double perovskite Sr2MgOsO6 by r²SCAN -> N(EF) 0.34 per eV per atom
In3Ga3Bi (R-3) by r²SCAN -> intensity reflection coefficient at 450 nm 83 %, intensity reflection coefficient at 550 nm 82 %, intensity reflection coefficient at 633 nm 82 %, intensity reflection coefficient at 650 nm 82 %
KAgCo2Cl6 (C2/c) by r2SCAN+U+rVV10 -> m*_DOS (electrons) 14 m₀, CB effective density of states at 300 K 1.3e+21 per cm³, spacing of the two lowest conduction bands in the spin channel of the CBM 0.00 eV, effective mass of a hole (m*h) 6.5 m₀, DOS effective mass m*_DOS (holes) 6.8 m₀, valence-band effective DOS at 300 K 4.5e+20 per cm³
NbPd4Pt4 (I4/mmm) by r²SCAN -> niobium electric field gradient (Vzz) -3.20 ×10²¹ V/m², Nb-site field-gradient asymmetry parameter 0.00, abs(CQ) for Nb 24.7 MHz, max. NQR freq. (Nb) 4.12 MHz, palladium electric field gradient (Vzz) 4.30 ×10²¹ V/m², Pd-site field-gradient asymmetry parameter 0.38
Ti8NiBi2 (C2/m) by r²SCAN -> atomic volume 17.7 Å^3/atom
Ba3Al2Sb4 (Pnma) by r2SCAN+rVV10 shifted to the HSE06 gap -> n (E ∥ a, λ = 589 nm) 3.89, refractive index along the b axis at 589 nm 4.24, refractive index along the c axis at 589 nm 4.02
VAu4 (I4/m) by r²SCAN -> volume scaling exponent of the magnetic moment 0.72, hydrostatic bulk modulus 145 GPa
RbLiNd2Se4 (Cmcm) by r2SCAN+rVV10 (remark: 4f levels left out) -> calculated direct band gap 1.82 eV
NaYb(CO3)2 (Pmc21) by r²SCAN -> sodium electric field gradient (Vzz) 1.48 ×10²¹ V/m², Na-site field-gradient asymmetry parameter 0.63, abs(CQ) for Na 3.71 MHz, max. NQR freq. (Na) 1.98 MHz
BaCrIO6 (P312) by HSE06 -> calculated direct band gap 3.67 eV, calculated band gap with SOC 3.55 eV
PdCr2O6 (Pnnm) by r2SCAN+U shifted to the HSE06 gap -> n (E ∥ a, λ = 589 nm) 3.49, refractive index along the b axis at 589 nm 3.95, refractive index along the c axis at 589 nm 3.36
Ba2ZnO3 (C2/c) by r²SCAN -> E_above_hull 48 meV atom⁻¹, cohesion energy 4.75 eV/atom, density 5.84 g cm⁻³
La3Ni3Ge (C2/m) by r²SCAN -> N(EF) 0.90 per eV per atom
YUO4 (R-3m) by r2SCAN+U -> electron mass m* in the basal (ab) plane 8.5 m₀
cubic Laves phase SrPt2 by r²SCAN -> N(EF) 0.67 per eV per atom
barium divanadate (Ba2V2O7) (C2/m) by r²SCAN -> effective electron mass at 12° to the c direction 2.1 m₀, me* at 12° from the (100) plane normal 3.7 m₀, me* along b 14 m₀